P63/mmc Tb(0001) on P-1 In4Sn3O12(01-1)
functional: r²SCAN+rVV10
remark: this method failed a lab check: work of separation
work of interfacial separation: 3.63 J/m2

Al3Sc (111)–ZrO2 (210) (polar orthorhombic hafnia structure) interface
functional: r²SCAN+rVV10 with HSE06 band edges
Schottky barrier height for electrons: 1.51 eV

VGe2 on AlP (001)
functional: r2SCAN meta-GGA
interfacial energy per unit area (γ_int): 1.20 J/m2

CuPd (110)–Ti-terminated PbTiO3 (100) (tetragonal perovskite type) interface
functional: r²SCAN+rVV10 with HSE06 band edges
Schottky barrier height for electrons: 1.19 eV

Si (110)/Gd2O3 (110) stack
functional: r²SCAN+rVV10
work of interfacial separation: 2.04 J/m2
shortest nearest-neighbor distance across the interface: 1.71 angstrom
interface dipole: 3.53 eV

ZrSi (010)/SnF4 (001) stack
functional: r²SCAN+rVV10
shortest nearest-neighbor distance across the interface: 2.20 angstrom
interface dipole: -2.59 eV

amorphous Ba0.8Nb0.2O1.3 on GaN
functional: dielectric-dependent PBE0
remark: a learned potential made the glass
theoretical gate dielectric bandgap: 4.606 eV

NbIr3 (110)/SrMg2As2 (0001) stack
functional: r²SCAN+rVV10
remark: this method failed a lab check: work of separation
work of interfacial separation: 3.00 J/m2

rock-salt NbN (100)/Zn3P2 (001) stack
functional: r²SCAN+rVV10
remark: this method failed a lab check: work of separation
work of interfacial separation: 0.88 J/m2

WIr on α-Ga2O3 (11-20)
functional: r²SCAN with HSE06 band edges
remark: this method failed its lab check
Schottky barrier height for electrons: 0.82 eV
Schottky barrier height for holes: 3.81 eV

polar orthorhombic ZrO2 (210)/hexagonal GaN (11-20) heterostructure
functional: r²SCAN+rVV10 with HSE06 band edges
VBM of ZrO2 relative to GaN: -1.47 eV
CBM of ZrO2 relative to GaN: 0.83 eV
experiment: the interface of GaN with ZrO2: valence band offset 1 eV (GaN's edge is the higher, film, ZrO2 by atomic layer deposition, XPS), conduction band offset 1.2 eV (ZrO2's edge is the higher, film, ZrO2 by atomic layer deposition, XPS)

Ba2TiO4 (10-1)/CrSi2 (10-10) stack
functional: r²SCAN+rVV10
shortest nearest-neighbor distance across the interface: 1.69 angstrom

Au(001) on TiSi2(001) (C49 structure)
functional: r²SCAN+rVV10
work of separation (WoS): 2.72 J/m2
work of adhesion (capped at twice the metal surface energy): 2.72 J/m2
film–substrate separation: 1.90 angstrom

GaAs1−xSbx (x = 0.5625)/AlAs1−xSbx (x = 0.0625) heterostructure, strained to InP (110)
functional: HSE06 + SOC
CBM of AlAs0.9375Sb0.0625 relative to GaAs0.4375Sb0.5625: 0.212 eV
VBM of GaAs0.4375Sb0.5625 relative to AlAs0.9375Sb0.0625: 0.796 eV
theoretical Eg(GaAs0.4375Sb0.5625): 0.695 eV
theoretical Eg(AlAs0.9375Sb0.0625): 1.704 eV

TiSb on GaP (100)
functional: r2SCAN meta-GGA
interfacial energy per unit area (γ_int): 0.43 J/m2

NbRu (101) contact to Ca3PN (100)
functional: r²SCAN+rVV10 with HSE06 band edges
remark: this method failed a lab check: a barrier's change between two metals on one substrate
Schottky barrier height for electrons: 1.04 eV
Schottky barrier height for holes: 0.58 eV

Si0.625Ge0.34375Sn0.03125/Si1−xGex (x = 0.8125) heterostructure, strained to Ge (001)
functional: HSE06 + SOC
CBM of Si0.1875Ge0.8125 relative to Si0.625Ge0.34375Sn0.03125: 0.392 eV
VBM of Si0.625Ge0.34375Sn0.03125 relative to Si0.1875Ge0.8125: -0.216 eV
theoretical Eg(Si0.625Ge0.34375Sn0.03125): 0.649 eV
theoretical Eg(Si0.1875Ge0.8125): 0.824 eV

cobalt replacing titanium at the interface of TiC(111) with 4H-SiC(0001), 0.76 × 10¹⁴ atoms per square centimeter
functional: r2SCAN meta-GGA
remark: an idealized interface; this method failed its lab check on Si and Ge
interfacial segregation energy relative to bulk TiC: -2.25 eV
change in electron barrier height upon doping: -0.04 eV

AlInP2 (100) [zincblende (110)]/GaP (110) stack
functional: r²SCAN+rVV10
work of separation (WoS): 2.18 J/m2
distance between the closest film and substrate atoms: 2.34 angstrom
interface dipole: -0.01 eV

MoSi2 on ZnO(10-10)
functional: r²SCAN with HSE06 band edges
remark: this method failed its lab check
Schottky barrier height for electrons: -0.11 eV
Schottky barrier height for holes: 2.61 eV

SrSn (111)/Ga2AsP (100) [zincblende (110)] stack
functional: r²SCAN+rVV10
shortest nearest-neighbor distance across the interface: 2.67 angstrom
interface dipole: -1.77 eV

TaB2 (10-11)/Nb3Sn (110) stack
functional: r²SCAN+rVV10
work of interfacial separation: 4.32 J/m2
shortest nearest-neighbor distance across the interface: 2.23 angstrom
ΔΦ (TaB2 relative to Nb3Sn): 0.82 eV

W(110) on LiGaO2(010) (β-NaFeO2 structure)
functional: r²SCAN+rVV10
remark: the interface didn't stay intact
film–substrate separation: 1.20 angstrom

P42/nmc ZrO2(001) on P-421m AgYTe2(001)
functional: r²SCAN+rVV10
work of interfacial separation: 0.62 J/m2
shortest nearest-neighbor distance across the interface: 2.32 angstrom
interface dipole: -0.17 eV